Calculated properties

At the r²SCAN+U fit to orders, Monte Carlo level, CaCoSi2O6 (C2/c) (transition: Néel) shows a T_N from exchange constants fitted to spin-configuration energies of 16 K.